1. Hf₂Cu₃NaO₆ (C2/m): r²SCAN, over all directions electron effective mass 0.73 electron masses
2. Al₃In₃SiS₈ (C2): DFT-HSE06 computed band gap 1.04 eV
3. PrBi₈Fe₇B₁₆O₄₈ (R3): r²SCAN+U (remark: 4f moments left out) magnetic moment 0.06 μB per atom
4. ZrYKO₄ (P-42₁m): DFT-r2SCAN volume 15.2 Å³ per atom
5. monoclinic AlNbO4 (C2/m): DFT-r2SCAN density 4.33 g/cm³, energy above competing phases -27 meV/atom, cohesive energy 6.66 eV/atom
6. Cs2Ba4Ag20Au3 (R3m): r²SCAN+rVV10 mean surface energy of the equilibrium shape 0.28 J/m², share of the equilibrium shape on its main form of face 74 %, flatness of the equilibrium shape 5.11, elongation of the equilibrium shape 1, sphericity of the equilibrium shape 0.60, formation energy of a 5 nm particle -0.054 eV per atom
7. Ti₂Sc₂Mg₂O₉ (P-3c1): DFT-HSE06 formation energy -3.28 eV per atom
8. Mg₃AsI₃ (P-3m1), H in an interstitial position (Hᵢ): r²SCAN+rVV10, against HSE06's band edges defect's donor level, below the conduction-band bottom 1.58 eV, defect's acceptor level, above the valence-band top 1.20 eV, defect's deepest level, from the nearer band edge 1.20 eV, formation energy of interstitial H⁺ at the valence-band top 0.71 eV
9. TaAuO₃ (C2/m): DFT-r2SCAN shear modulus 31 GPa, Young's modulus 82 GPa
10. BiSbO₂S (P2₁/c): r²SCAN+D4 density 6.74 g/cm³, energy above competing phases 30 meV/atom
11. θ-TaN (P-6m2), no spin: DFT-r2SCAN formation energy -1.34 eV per atom; vs measured: TaN (phase not stated): formation enthalpy = -251 kJ/mol (single crystal, 298 K)
12. NiYSi (Pnma): DFT-r2SCAN density 5.73 g/cm³, energy above competing phases 9 meV/atom, cohesive energy 5.31 eV/atom, states at Fermi level 0.55 per eV per atom